Calculations on ordered W₀.₅Mo₀.₅S₂ [P-6m2, hexagonal] with r2SCAN yield a net magnetization of 0.00 μB/atom. With r2SCAN+rVV10, we obtain for IrIn₁₆Sb₁₆ [I-43m, cubic] (remark: the magnetic order is undecided) a net magnetization of 0.03 μB/atom. With r2SCAN, we obtain for Ba₄Cu₅Ag [P2₁/m, monoclinic] a net magnetization of 0.00 μB/atom. With r2SCAN, we obtain for VWO5 [Pnma] (remark: the magnetic order is undecided) a net magnetization of 0.14 μB/atom. With r2SCAN, we obtain for Hf₂SnO₅ [P2₁/c, monoclinic] a net magnetization of 0.00 μB/atom. Calculations on Ni₂RuRe₃O₁₁F [Amm2, orthorhombic] with r2SCAN yield a net magnetization of 0.11 μB/atom. With r2SCAN, we obtain for Cu2SiS3 [Imm2] a net magnetization of 0.00 μB/atom. With r2SCAN, we obtain for Pd₅Tl₃ [C2/c, monoclinic] a net magnetization of 0.00 μB/atom. With r2SCAN+U, we obtain for NiWO₄ [I4₁md, tetragonal] (remark: the magnetic order is undecided) a net magnetization of 0.33 μB/atom. Calculations on Zr₁₉TiSnSb₁₂N₃ [P1, triclinic] with r2SCAN yield a net magnetization of 0.00 μB/atom. With r2SCAN+rVV10, we obtain for Ba₂CBi [Pbam, orthorhombic] a net magnetization of 0.00 μB/atom. Calculations on zinc-blende AlSb with r2SCANh yield a net magnetization of 0.00 μB/atom.